Within PET-OMat-S (machine-learned potential), Bi1 Cu1 Mg1 (P4/nmm, No. 129) is found to have a lowest zone-center optical phonon frequency (negative if imaginary) of 10.24 cm-1.
Within SevenNet-l3i5 (machine-learned potential), C5 Cr1 Hf2 Nb2 (R3m, No. 160) is found to have a lowest zone-center optical phonon frequency (negative if imaginary) of 76.97 cm-1.
TiCr2Ta3C6 (P3) was studied in SevenNet-0 (machine-learned potential), where its lowest zone-center optical phonon frequency (negative if imaginary) equals 80.04 cm-1.
Within Tersoff (force field), Ge2 Si1 (I4̄m2, No. 119) (+2% (110) biaxial strain) is found to have a lowest zone-center optical phonon frequency (negative if imaginary) of 134.5 cm-1.
Within PBE, wurtzite MgTe (+3% (101̄0) biaxial strain) is found to have a lowest zone-center optical phonon frequency (negative if imaginary) of 41.12 cm-1, a mean electronic dielectric constant ε_∞ of 5.514 and a directionally averaged long-wavelength refractive index of 2.348.
Within vdW-DF-cx, berndtite (SnS₂) (P3̄m1, No. 164) (+0.5% (0001) biaxial strain) is found to have a lowest zone-center optical phonon frequency (negative if imaginary) of 197.9 cm-1.
epsilon-InSe ((0001) biaxial strain, ε_∥ = -2.4%, ε_⊥ = 0) was studied in PBE+D3(BJ), where its lowest zone-center optical phonon frequency (negative if imaginary) equals 20.06 cm-1.
Within PBE, ε-Ti₂N (P4₂/mnm, No. 136) (-1.5% uniaxial strain parallel to [100]) is found to have a lowest zone-center optical phonon frequency (negative if imaginary) of 81.17 cm-1.
Within LDA, As1 S1 Sb1 Te2 (R3m, No. 160) is found to have a lowest zone-center optical phonon frequency (negative if imaginary) of 56.71 cm-1.
S2 Se1 Te3 Zn6 (P31m, No. 157) was studied in PET-OMat-S (machine-learned potential), where its lowest zone-center optical phonon frequency (negative if imaginary) equals 44.81 cm-1.
Within PET-OMat-S (machine-learned potential), Au1 C2 Mn1 O6 (R3̄, No. 148) is found to have a lowest zone-center optical phonon frequency (negative if imaginary) of -108.5 cm-1.
When unstrained K1 Nb1 O3 (Amm2) is measured, the electronic permittivity is 4.69, the refractive index is 2.3 and the size of the birefringence is 0.1478 (single crystal). Within LDA, K1 Nb1 O3 (P4mm, No. 99) (+0.75% (001) biaxial strain) is found to have a lowest zone-center optical phonon frequency (negative if imaginary) of -156.2 cm-1, a mean electronic dielectric constant ε_∞ of 6.146, a directionally averaged long-wavelength refractive index of 2.479 and a birefringence Δn (n_e − n_o) of -0.110.
Hf1 S8 V1 Zr2 (C2/m, No. 12) was studied in MACE-MPA-0 (machine-learned potential), where its lowest zone-center optical phonon frequency (negative if imaginary) equals 12.36 cm-1.
C2 W1 Zr1 (P6̄m2, No. 187) (-2% (0001) biaxial strain) was studied in PET-OMat-S (machine-learned potential), where its lowest zone-center optical phonon frequency (negative if imaginary) equals 150.4 cm-1.
BiSbTe3 (R3m) was studied in MACE-MPA-0+D3(BJ) (machine-learned potential), where its lowest zone-center optical phonon frequency (negative if imaginary) equals 48.56 cm-1.
Within SevenNet-0 (machine-learned potential), Nb1 O4 Sc1 (P4̄m2, No. 115) is found to have a lowest zone-center optical phonon frequency (negative if imaginary) of -113.7 cm-1.
Within PET-OMat-S (machine-learned potential), Al2 Cu3 Ni3 (Pmm2, No. 25) is found to have a lowest zone-center optical phonon frequency (negative if imaginary) of 123.0 cm-1.
Within MACE-MPA-0 (machine-learned potential), a two-dimensional crystal of Hf1 S1 Te1 (biaxially strained in plane by +0.5%) is found to have a lowest zone-center optical phonon frequency (negative if imaginary) of 96.24 cm-1.
C2 Mg2 Mn1 Ni4 Rh1 (I4/mmm, No. 139) was studied in PET-OMat-S (machine-learned potential) (remark: not the ground state), where its lowest zone-center optical phonon frequency (negative if imaginary) equals 96.91 cm-1.
alpha-GeTe was studied in PET-OMat-S (machine-learned potential), where its lowest zone-center optical phonon frequency (negative if imaginary) equals 97.53 cm-1.
Within PBE, rutile GeO2 (P42/mnm) is found to have a lowest zone-center optical phonon frequency (negative if imaginary) of 151.1 cm-1.
MgZn3S4 (P3m1) was studied in PBEsol, where its lowest zone-center optical phonon frequency (negative if imaginary) equals 49.78 cm-1.
ordered ZnSe₀.₅Te₀.₅ (R3m, No. 160) (uniaxially strained by +2% along [0001], zero transverse strain) was studied in RPBE, where its lowest zone-center optical phonon frequency (negative if imaginary) equals 45.54 cm-1.
LiPdGa2 (Fm-3m) (at 15 GPa) was studied in PET-OMat-S (machine-learned potential), where its lowest zone-center optical phonon frequency (negative if imaginary) equals 185.1 cm-1.
Within SevenNet-0 (machine-learned potential), Ge2 Hf1 O8 Zr1 (C2/m, No. 12) is found to have a lowest zone-center optical phonon frequency (negative if imaginary) of -73.37 cm-1.
Within SevenNet-0 (machine-learned potential), In1 Na1 O1 (F4̄3m, No. 216) is found to have a lowest zone-center optical phonon frequency (negative if imaginary) of -207.1 cm-1.
Within PET-MAD-S 1.6 (machine-learned potential), Heusler AuCuZn₂ is found to have a lowest zone-center optical phonon frequency (negative if imaginary) of 99.41 cm-1.
Within MACE-MPA-0 (machine-learned potential), Hf3 Mo1 N2 (Imm2, No. 44) is found to have a lowest zone-center optical phonon frequency (negative if imaginary) of 88.00 cm-1.
ordered Na₀.₅Li₀.₅Ge (C2/c, No. 15) was studied in PET-OMat-S (machine-learned potential), where its lowest zone-center optical phonon frequency (negative if imaginary) equals 10.87 cm-1.
O5 Ti1 W1 (Amm2, No. 38) was studied in MACE-MPA-0 (machine-learned potential), where its lowest zone-center optical phonon frequency (negative if imaginary) equals -364.6 cm-1.
Bi1 Na1 O2 (P4mm, No. 99) was studied in SevenNet-l3i5 (machine-learned potential) (remark: doubtful: it relaxed to a cell whose proportions differ from the given one's by over 8%), where its lowest zone-center optical phonon frequency (negative if imaginary) equals 161.7 cm-1.
Within LDA, Mg2 N4 Si1 Sn1 (I4̄, No. 82) (-0.75% uniaxial strain parallel to [100]) is found to have a lowest zone-center optical phonon frequency (negative if imaginary) of 228.3 cm-1.